First-principles data

| Crystal | Space group | System | Method | Remark | Minimum recoil energy to leave any persistent lattice defect [eV] | Minimum recoil energy to create a vacancy–interstitial pair of either the recoiling atom or another atom [eV] |
|---|---|---|---|---|---|---|
| GaSb | F-43m | recoiling Sb atom, bonded to 4 Ga, 144-atom cell at 0 K, kicked about 3° off [110], 33° from pointing at a bonded neighbour, on a line that passes 0.2 Å from the Sb atom 4.3 Å ahead | r2SCAN molecular dynamics | not checked against measurements | 15.0 | 15.0 |